Computed values

At the r2SCAN level, monoclinic P21/c ZrO2 with 6.25% cation-site Lu doping and 1.56% of O sites vacant for charge compensation (lattice-matched to the polar phase's (001) plane under 0% biaxial strain, own minimum-energy orientation, cation disorder from a single Zr30Lu2O63 SQS) (remark: not checked against measurements) shows a relative energy with respect to the ferroelectric Pca2_1 film of -38.1 meV per formula unit.
According to r2SCAN-D4/SMD//B3LYP-D4, Si-O bond breaking by F⁻ in the water-solvated Si(CH3)(OH)2-OSiH3 cluster model of a low-dielectric-constant organosilicate (plus 6 explicit H2O, etchant conc. 1 M, proceeding associatively) (remark: this method missed its lab check) has a largest free energy barrier at 25 °C measured from the reactants or any preceding minimum of 58.9 kJ/mol and a log10 of the Eyring rate constant per bond (s⁻¹) at 25 °C and 1 M etchant of 2.5.
At the rev-vdW-DF2 level, the reaction SiH2Cl2* → SiHCl2* + H* on Si-terminated PtSi(011) (axes b < a < c) precovered with 6.3 Cl per nm² (1.58 nm² surface supercell) (remark: this method missed its lab check on clean surfaces' barriers; the surface itself rearranges) shows an energy barrier for the surface reaction from the adsorbed initial state of 0.95 eV, an E_a of the reverse step, with the products adsorbed apart as the reference of 0.85 eV and an E_TS relative to the gas-phase reactant of 0.67 eV.
According to r2SCAN with HSE06 band edges, Be on Zn's site in zinc-blende ZnSe [F-43m] (with the pure elements as reservoirs) (remark: not checked against measurements) has a formation energy with the Fermi level at midgap of 0.00 eV and a preferred defect charge q with the electron chemical potential at mid-gap of 0.00 e.
At the ωB97X-D3(BJ) level, gaseous Nb(iPr)Cl4 (name: tetrachloro(isopropyl)niobium) shows a largest Cl–Nb–Cl bond angle of 172 degrees.
According to PBEsol on HSE06 geometries, Cl_C-P_Si in 4H-CSi [P63mc, #186] (4H polytype, charge -1, spin 1/2, on the hexagonal site of C and the quasi-cubic site of Si, about C1 symmetry, nucleus: Cl with 2 Si at 2.11 to 2.41 Å, part of the defect, 2.41 Å from the atom with the most spin) (remark: the isotropic part lacks core polarization; in a test radical the isotropic part was over 25% off the all-electron value) has a Fermi contact term for ³⁵Cl of 24.1 MHz and an A_aniso(³⁵Cl) (A∥ = A_iso + 2A_aniso) of 2.85 MHz.
At the PBEsol ΔSCF on HSE06 geometries level, an O atom (bonded to 1 H at 0.96 Å, 1 Si at 1.67 Å and 1 Hf at 2.43 Å; bonded to the added H; 1.0 Å into the amorphous SiO2 from the interface) at interstitial H (charge +1; 1.3 Å into the amorphous SiO2 from the interface) in a stack of monoclinic HfO2(001) film on an amorphous SiO2 substrate (remark: atoms' shifts narrowly missed their lab check; one small model of the interface) shows an O 1s chemical shift relative to the same atom in the absence of the defect of 3.16 eV, an initial-state part of the defect-induced O 1s BE shift (same atom, with vs. without the defect) of 2.31 eV and a core-hole screening contribution to the O 1s shift with respect to the same atom in the absence of the defect of 0.85 eV.
At the rev-vdW-DF2 level, the reaction Co(acac)2* + H* → Co(acac)* + Hacac* on Si-terminated CoSi2(111) precovered with 8.1 H per nm² (1.49 nm² cell, Hacac: acetylacetone (enol), acac: acetylacetonate) (remark: this method missed its lab check on clean surfaces' barriers; the layer has a lower arrangement that the search missed; the barrier may be too high, as the path starts above the reactants' lowest state; DFT didn't follow the whole path; the clean surface's cell may differ in width; the clean surface's value is doubtful) shows a ΔE_a,app (covered − clean), with gas-phase reference states of 0.00 eV.
According to ωB97M-V//ωB97X-D3(BJ), the product complex of the gas-phase protolysis Rh(EtCp)(CO)2 + PH3 → Rh(PH2)(CO)2 + EtCpH (singlet; EtCpH: 1-ethylcyclopentadiene) (remark: not checked against measurements) has an enthalpy at 298 K with respect to the infinitely separated reactants of 42.3 kJ/mol.
According to HSE06, t-phase Hf0.5Zr0.5O2 (P42/nmc) doped with 6.25% La (cation-site basis) and 3.12% Cl (anion-site basis) (unstressed, disorder represented by a single Hf15Zr15La2O62Cl2 quasirandom cell) (remark: not checked against measurements; the tetragonal cell is distorted, and is tetragonal only on average) has an average ion-clamped dielectric constant ε_∞ of 4.54.
According to rev-vdW-DF2, the reaction Cu(acac)2(g) + HCHO(g) → Cu(s) + 2 CH3CCH(g) + 2 CH2CO(g) + CO(g) + 2 H2O(g) (acac: acetylacetonate) (remark: this method missed its lab check, putting depositions too far uphill) has an E_elec(products) − E_elec(reactants) of 5.94 eV, a thermodynamic driving force as ΔG of reaction at 200 °C, each gas at 1 bar of 1.55 eV, a thermodynamic driving force as ΔG of reaction at 300 °C, each gas at 1 bar of 0.73 eV and a thermodynamic driving force as ΔG of reaction at 400 °C, each gas at 1 bar of -0.09 eV.
At the LDA level, a (001) superlattice of anatase TiO2 and ZrO2 (5 and 1 cation planes in turn, stress-free, space group C2221, the ideal anatase cell's axes a ≤ b) (remark: not checked against measurements) shows a lattice constant a of 3.775 angstrom, a unit cell parameter b of 3.775 angstrom, a lattice parameter c of 9.668 angstrom and a V per formula unit of 34.45 Å^3.
At the ωB97M(2)//PBE0-D3(BJ) level, gaseous Ni(iPr-dad)2 (iPr-dad: 1,4-diisopropyl-1,4-diazabutadiene) shows an energy of the quintet relative to the broken-symmetry singlet of 74.4 kJ/mol.
According to LAK on r2SCAN geometries, a Zn atom (bonded to 4 O at 1.86 to 2.11 Å) in amorphous indium zinc oxide with an atomic In:Zn ratio of 2:1 (no defects, quench #6) (remark: such values missed their lab check; a learned potential made the glass) has a zinc-67 quadrupolar coupling C_Q of -36.1 MHz.
At the HSE06 on r2SCAN geometries level, an O atom (bonded to 1 In and 3 Zn; 3.37 Å from the defect) at an O vacancy holding one H (charge -1; as H on metal; the missing O was bonded to 1 Ga and 3 Zn; nearest metals Zn at 1.5 Å, Ga at 1.7 Å, Zn at 2.0 Å, Zn at 2.3 Å and Ga at 3.5 Å) in In-Ga-Zn oxide (amorphous, 1:3:6 metal atomic ratio) (remark: such values missed their lab check; a learned potential made the glass; metals trap two of the electrons, and in HSE06 such forms are almost never as stable as charge +1) shows a ¹⁷O quadrupolar coupling constant C_Q of 1.61 MHz.
At the r2SCAN level, antipolar orthorhombic (Pbca) HfO2 with Li on 6.25% of the cation sites and compensating vacancies on 4.69% of the O sites (stress-free, one quasi-random Hf30Li2O61 cell) (remark: not checked against measurements) shows a ΔE relative to the polar Pca2_1 phase of -6.6 meV per formula unit.